{"compound": "triclinic ZrCl4", "space_group": "P-1", "system": "Se_Cl defect (1-fold site), 1 out of 24", "method": "r²SCAN+D3(BJ)", "substitution energy [eV]": 2.93}